Calculated properties

Crystal  Case  Functional  Remark  Result
beta-trisilicon tetranitride  Mg<sub>Si</sub>–C<sub>Si</sub> complex, charge -1, spin 1/2, about C1 symmetry, nucleus: Si with 4 N at 1.70 to 1.74 Å, 1.7 Å from the atom with the most spin  r²SCAN on HSE06 geometries  the isotropic part lacks core polarization  A<sub>iso</sub>(²⁹Si) 27.9 MHz; ²⁹Si anisotropic HFCC A<sub>aniso</sub> (A∥ = A<sub>iso</sub> + 2A_aniso) -0.81 MHz
the reaction Mo(CH3C(O)CHC(CH2)O)(acac)* → Mo(acac)* + CH3C(O)CHC(CH2)O* on Mo(111)  acac: acetylacetonate  r²SCAN+rVV10//rev-vdW-DF2  this method puts whole depositions too far uphill  ΔE<sub>rxn</sub> (species adsorbed separately) -0.31 eV
Ge(111) with a single hydrogen atom chemisorbed on each first-layer germanium atom  etch step Cl2(g) → Cl (on a further Ge) + Cl (on the site's neighbour Ge), with the surface's Ge-Ge and Ge-Ge parted, and Ge-H formed (the first reaction of Cl2 near the Ge-Ge back bond of (*Ge)3GeH), 1.25 nm² cell  r²SCAN+rVV10  not checked against measurements  pre-reaction adsorption energy (negative = favorable) -0.29 eV; product energy minus the sum of the isolated reactant energies -1.02 eV
gaseous ZrF4(NCMe)  name: (acetonitrile)tetrafluorozirconium  G0W0@ωB97X-D3(BJ)//ωB97X-D3(BJ)  not checked against measurements  ionization energy of occupied level 13, counted from the highest, degenerate levels grouped 35.3 eV; ionization energy of occupied level 14, counted from the highest, degenerate levels grouped 39.6 eV
bare Cu(100) slab  N atom (in N2; bonded to N, and to Cu of the surface) of reacted N2O (split into N2 (on Cu) and O (on Cu)), coverage 0.99 per nm²  r²SCAN+rVV10  other products may be lower  N–N bond length 1.10 angstrom; length of the N-Cu bond to the substrate 1.96 angstrom; vertical position with respect to the top non-H surface atom prior to adsorption 2.1 angstrom
vitreous Al<sub>2</sub>SiO<sub>5</sub>  reaction Si-O + H2 → Si-H + H-O of one molecule with one Si-O bond, at one 1.61 Å bond picked as typical, with the attacked Si bonded to 4 O, and the leaving O to 2 Si at an angle of 144° to the bond, in the product  r²SCAN+rVV10  a learned potential made the glass  net Bader charge of the silicon atom under attack 3.11 e; net atomic charge of the leaving O from Bader analysis -1.50 e; partial charge (Bader) on the attacking H of the molecule -0.67 e; Bader charge on the transferred H atom 0.66 e
a-InGaO (In:Ga = 2:1)  O atom (bonded to 2 In and 2 Ga; 2.57 Å from the defect) at an O vacancy holding one H (charge -1; as H on metal; the missing O was bonded to 2 In and 1 Ga; nearest metals Ga at 1.5 Å, In at 2.0 Å, In at 2.6 Å, In at 3.2 Å and Ga at 3.2 Å)  HSE06 on r²SCAN geometries  such values missed their lab check; a learned potential made the glass; it may ionize in a larger cell; metals trap two of the electrons, and in HSE06 such forms are almost never as stable as charge +1  electric quadrupole coupling constant C_Q of the O-17 nucleus 2.17 MHz
monoclinic gallium sesquioxide  Zn<sub>Ga</sub>–Sn<sub>Ga</sub> complex, charge +1, spin 1/2, on the Ga site with 4 O at a mean 1.84 Å and the Ga site with 6 O at a mean 2.00 Å, about Cs symmetry, nucleus: Ga with 6 O at 1.88 to 2.10 Å, 4.36 Å from the atom with the most spin, mean of 2 alike  HSE  the isotropic part lacks core polarization  ⁶⁹Ga principal hyperfine coupling constant (smallest in magnitude) -3.02 MHz; gallium-69 hyperfine parameter along the principal axis of second-strongest coupling -3.76 MHz; largest-magnitude principal value of the ⁶⁹Ga hyperfine tensor -3.97 MHz
SiO2 on 4H-SiC(11-20)  Si atom (bonded to 3 C at 1.87 to 1.93 Å and 1 Si at 2.44 Å; 2.1 Å from the defect's centre; 0.7 Å into the 4H-SiC from the interface) at an O vacancy with added H (charge +1; 0.7 Å into the amorphous SiO2 from the interface) in a stack  r²SCAN ΔSCF on HSE06 geometries  atoms' shifts narrowly missed their lab check; one small model of the interface; the passivant doesn't stay bonded at the defect; the frozen core made Si's shifts 12% too large in test molecules  XPS binding-energy shift of Si 2p from the same atom's defect-free value 0.07 eV
bare Al(111) slab  surface Al atom (bonded to 6 Al, and to Cl and Ta of the adsorbate; 0.4 Å above the adsorbate-free surface's top heavy atom) beside intact adsorbed TaCl5, coverage 0.91 per nm²  RPBE ΔSCF on r²SCAN+rVV10 geometries  its lab check passed, but had no case like this  Al 2p3/2 core-level binding energy relative to E<sub>F</sub> (calibrated against one experimental peak) 73.17 eV; Al 2p3/2 binding energy shift relative to the substrate peak 0.53 eV
exit-channel complex of the protolysis Rh(NH<sub>2</sub>)<sub>2</sub>F<sub>4</sub>(g) + NH<sub>3</sub>(g) → Rh(NH<sub>2</sub>)<sub>3</sub>F<sub>3</sub>(g) + HF(g)  quartet  PW6B95-D3(BJ)//ωB97X-D3(BJ)  not checked against measurements  ΔH(298 K) relative to separated reactants -90.7 kJ/mol
gaseous FeOF  name: fluorooxoiron  binary-encounter-Bethe (BEB) theory on G0W0 levels//ωB97X-D3(BJ)  not checked against measurements; a ground state's spin is unsure  Maxwellian-averaged ionization rate coefficient at an electron temperature of 2 eV 6.9e-17 m³/s; Maxwellian-averaged ionization rate coefficient at an electron temperature of 3 eV 7.3e-16 m³/s; Maxwellian-averaged ionization rate coefficient at an electron temperature of 5 eV 5.8e-15 m³/s; Maxwellian-averaged ionization rate coefficient at an electron temperature of 10 eV 3.4e-14 m³/s